Computed values

With PBEsol (partly with r2SCAN force constants) + T-matrix and Boltzmann transport, we obtain for Cr on Si's site in 3C-SiC (F-43m) (charge +2, no free-carrier scattering, 1e20 defects/cm³, 300 K, relaxation-time approximation) (remark: the same calculation in r2SCAN missed its lab check on dopants that give free carriers; the defect's scattering is probably a little low; may not be converged in the phonon mesh; from a small supercell, whose images affect the defect strongly) a frequency below which phonons carry 50% of the heat of 3.4 THz and a cutoff phonon mean free path for 50% accumulation of κ_lat of 860 nm.
With PBEsol (partly with r2SCAN force constants) + T-matrix and Boltzmann transport, we obtain for a substitutional Y impurity at the Al site in wurtzite aluminium nitride (uncharged defects at 1E20/cm3, 300 K, relaxation-time approx.) (remark: the same calculation in r2SCAN missed its lab check) a frequency below which phonons carry 50% of the heat of 6.1 THz and a cutoff phonon mean free path for 50% accumulation of κ_lat of 70 nm.
Calculations on interstitial O in zinc-blende BP (F-43m) (neutral, 1e20 defects/cm³, 300 K, relaxation-time approximation) with r2SCAN + T-matrix and Boltzmann transport (remark: this method missed its lab check; rough, as an atom is too loosely held to be harmonic) yield a frequency below which phonons carry 50% of the heat of 4.2 THz and a cutoff phonon mean free path for 50% accumulation of κ_lat of 670 nm.
Calculations on a Zn substitutional in diamond (carbon) (BTE-RTA, T = 300 K, q = -2, n_def = 1e20 cm⁻³, carrier-phonon scattering not included) with PBEsol (partly with r2SCAN force constants) + T-matrix and Boltzmann transport (remark: the same calculation in r2SCAN missed its lab check on dopants that give free carriers; from a small supercell, whose images affect the defect strongly) yield a frequency below which phonons carry 50% of the heat of 6.1 THz and a cutoff phonon mean free path for 50% accumulation of κ_lat of 280 nm.
Calculations on a substitutional Cr impurity at the Al site in alpha-aluminium oxide (charge q = 0, 2S = 3, n_def = 1×10²⁰ cm⁻³, T = 300 K, BTE-RTA) with PBEsol (partly with r2SCAN force constants) + T-matrix and Boltzmann transport (remark: the same calculation in r2SCAN missed its lab check; leaves out scattering by the defect's spin or reorientation) yield a frequency below which phonons carry 50% of the heat of 4.6 THz and a cutoff phonon mean free path for 50% accumulation of κ_lat of 49 nm.
Calculations on interstitial W in zinc-blende GeSi (F-43m) (ordered model, neutral, 1e20 defects/cm³, 300 K, relaxation-time approximation) with r2SCAN + T-matrix and Boltzmann transport (remark: this method missed its lab check; the real, disordered material conducts heat much less well) yield a frequency below which phonons carry 50% of the heat of 1.2 THz and a cutoff phonon mean free path for 50% accumulation of κ_lat of 790 nm.
Calculations on a substitutional B impurity at the Ga site in α-gallia (RTA at T = 300 K, 1×10²⁰ cm⁻³ neutral defects, B displaced from the lattice site after relaxation) with HSE06 (partly with r2SCAN force constants) + T-matrix and Boltzmann transport (remark: the same calculation in r2SCAN missed its lab check; the change in the bonds probably reaches beyond the atoms calculated) yield a frequency below which phonons carry 50% of the heat of 2.4 THz and a cutoff phonon mean free path for 50% accumulation of κ_lat of 56 nm.
With PBEsol (partly with r2SCAN force constants) + T-matrix and Boltzmann transport, we obtain for a substitutional Hf impurity at the Ga site in ZnInGaO4 (IGZO) (No. 160) (ordered cell, defect charge +1, defect density 1e20 cm⁻³, relaxation time approximation at 300 K, scattering by free carriers not included) (remark: the same calculation in r2SCAN missed its lab check on dopants that give free carriers; the defect's scattering is probably a little low; the real, disordered material conducts heat much less well) a frequency below which phonons carry 50% of the heat of 1.4 THz and a cutoff phonon mean free path for 50% accumulation of κ_lat of 210 nm.